Computed values

SnAgSb [F-43m, #216], +2.25% strain along [001], no Poisson relaxation | PET-OMat-S+D3(BJ) (machine-learned potential) | lowest optical phonon at the zone centre (negative if imaginary) 54.61 cm⁻¹
Pb2TiBaO6 [P4mm, #99] | BLYP | lowest optical phonon at the zone centre (negative if imaginary) -69.30 cm⁻¹
Ti5Rh4Al [P4/mmm] | MACE-MPA-0 (machine-learned potential) | lowest optical phonon at the zone centre (negative if imaginary) 57.53 cm⁻¹
YOBr [P4/nmm], on the lattice of LaOBr | DFT-PBEsol | lowest optical phonon at the zone centre (negative if imaginary) 30.57 cm⁻¹ | mean electronic relative permittivity 4.588 | long-wavelength refractive index (mean over directions) 2.142 | birefringence (extraordinary less ordinary index) -0.106
Al2Ir2La [I4/mmm, #139] | DFT-PBEsol | lowest optical phonon at the zone centre (negative if imaginary) 96.67 cm⁻¹ | resistivity from phonons at 300 K (in the basal plane) 29.29 μΩ cm | resistivity from phonons at 300 K (along c) 11.63 μΩ cm | electron-phonon coupling constant λ 0.310 | electrons' mean free path at 300 K 7.896 nm
ordered Rb2Te0.5Se0.5S2 [Cm, #8] | DFT-HSE06 | lowest optical phonon at the zone centre (negative if imaginary) 41.82 cm⁻¹
ZrCdAg2S4 [I-42m, #121], -1% biaxial strain parallel to (100) | DFT-HSE06 | lowest optical phonon at the zone centre (negative if imaginary) 40.39 cm⁻¹
HfCo2Si2 [I4/mmm, #139], +0.75% biaxial strain parallel to (100) | DFT-HSE06 | lowest optical phonon at the zone centre (negative if imaginary) 138.3 cm⁻¹
ordered Mg0.25Cd0.25Zn0.5S [I-42m, #121], -0.75% uniaxial deformation along [110] | DFT-PBEsol | lowest optical phonon at the zone centre (negative if imaginary) 73.10 cm⁻¹ | mean electronic relative permittivity 5.591 | long-wavelength refractive index (mean over directions) 2.365
PbCO2Cl [C2/m], +2% biaxial strain in the (010) plane | DFT-r2SCAN | lowest optical phonon at the zone centre (negative if imaginary) 34.49 cm⁻¹ | mean electronic relative permittivity 4.079 | long-wavelength refractive index (mean over directions) 2.020
Cs4OBrI [I4mm, #107] | r2SCAN+D3(BJ)-ATM | lowest optical phonon at the zone centre (negative if imaginary) 20.20 cm⁻¹
zinc-blende CdTe [F-43m], +1.6% uniaxial strain along [110], other dimensions held | DFT-HSE06 | lowest optical phonon at the zone centre (negative if imaginary) 131.4 cm⁻¹
Cd3PbTe4 [Cm, #8] | PET-OMAD-S (machine-learned potential) | lowest optical phonon at the zone centre (negative if imaginary) 21.57 cm⁻¹
CdMgSSe [R3m], +0.75% biaxial strain in the (0001) plane | DFT-PBEsol | lowest optical phonon at the zone centre (negative if imaginary) 31.35 cm⁻¹
Bi3AuCo [P21/m, #11], +2% biaxial strain parallel to (001) | DFT-PBEsol | lowest optical phonon at the zone centre (negative if imaginary) 30.24 cm⁻¹
Ni2CuIn [I4/mmm] | HSE12 | lowest optical phonon at the zone centre (negative if imaginary) 149.6 cm⁻¹
InGa4P2As3 [R3m], at 4 GPa | DFT-HSE06 | lowest optical phonon at the zone centre (negative if imaginary) 42.86 cm⁻¹
Si2SnGe [Cc] | DFT-HSE06 | lowest optical phonon at the zone centre (negative if imaginary) 79.75 cm⁻¹
ordered Al0.8Ga0.2 [I4/m, #87] | MACE-MPA-0 (machine-learned potential) | lowest optical phonon at the zone centre (negative if imaginary) 127.5 cm⁻¹
Sn4NiIr [P4/mmm, #123] | DFT-PBEsol | lowest optical phonon at the zone centre (negative if imaginary) 81.37 cm⁻¹ | resistivity from phonons at 300 K (in the basal plane) 12.14 μΩ cm | resistivity from phonons at 300 K (along c) 15.97 μΩ cm | electron-phonon coupling constant λ 0.270 | electrons' mean free path at 300 K 13.72 nm
Cu2Si [R-3m] | DFT-HSE06 | lowest optical phonon at the zone centre (negative if imaginary) 73.41 cm⁻¹
Cr7Mo [I4/mmm, #139], (001) in-plane biaxial strain of +2%, no out-of-plane cell relaxation | DFT-r2SCAN | lowest optical phonon at the zone centre (negative if imaginary) 161.7 cm⁻¹
ordered GaTe0.5S0.5 [P63mc, #186], (0001) in-plane biaxial strain of +2.4%, no out-of-plane cell relaxation | rVV10 | lowest optical phonon at the zone centre (negative if imaginary) 14.99 cm⁻¹
W5Ta3 [Cmmm, #65] | DFT-HSE06 | lowest optical phonon at the zone centre (negative if imaginary) 145.7 cm⁻¹